Calculated properties

Task: estimate the r²SCAN result for a neutral O monovacancy (v_{O}) in scheelite lutetium orthovanadate (O-rich).
Answer: formation enthalpy 4.75 eV

Task: estimate the r²SCAN result for orthorhombic CoLa3 [#62].
Answer: maximum on-site magnetic moment 0.08 Bohr magnetons, saturation magnetic polarisation J_s 0.04 T and unsigned degree of spin polarisation at E_F 25 %

Task: estimate the r²SCAN result for tetragonal YSi3 [#139].
Answer: enthalpy of formation -0.32 eV per atom

Q: What does HSE give for Pb3ZrO8 [C2/c]?
A: The volume is 13.2 Å3/atom.

Q: What does r²SCAN give for the (111) surface of Sr2TaN3 [Cmcm]?
A: The E_surf is 1.06 J m⁻².

Task: estimate the r2SCAN+rVV10 result for orthorhombic Sn2TlMg2As5 [#21].
Answer: G 24 GPa and Young's modulus 63 GPa

Task: estimate the r²SCAN result for the (111) face of tetragonal In4Au4Ba [#137].
Answer: E_surf 0.67 J m⁻²

Task: estimate the r²SCAN result for rhombohedral Mg17Ba2 [#166].
Answer: volume 26.6 Å3/atom

Q: What does r2SCAN+rVV10 give for orthorhombic AlIn2Cs2 [#71]?
A: The magnetization M is 0.00 μ_B/atom.

Task: estimate the r²SCAN result for orthorhombic Hf2TlS4 [#62].
Answer: enthalpy of formation -1.49 eV per atom

Task: estimate the r2SCAN+rVV10 result for Zn4Ta2O9 [P-3c1].
Answer: energy of the next band above the CBM at the same k-point, relative to the CBM 0.57 eV, minimum splitting between the top two valence bands near the VBM 0.00 eV, m_h* along the lightest direction 1.48 m_0, highest hole effective mass in any crystal direction 1.96 m_0, absolute VBM offset between spin channels 0.00 eV and vertical energy spacing from the valence band edge to the next band below 0.31 eV

Q: What does r²SCAN give for tetragonal ordered Na0.5Li0.5ZnAs [#122]?
A: The volume is 18.8 Å3/atom.

Task: estimate the r2SCAN+U result for orthorhombic Co2Mg5O8 [#71].
Answer: volume 9.7 Å3/atom

Q: What does HSE give for orthorhombic ordered Mg0.5Cd0.5S [#33]?
A: The calculated bandgap is 3.34 eV.

Task: estimate the r²SCAN result for cubic SnPd2Yb [#225].
Answer: G 31 GPa and Young's modulus 86 GPa

Task: estimate the r²SCAN result for NaGaTe2 [I-42d].
Answer: ρ 4.27 g/cm³, ΔE vs. competing phases 5 meV/atom and cohesive energy of the solid 2.83 eV per atom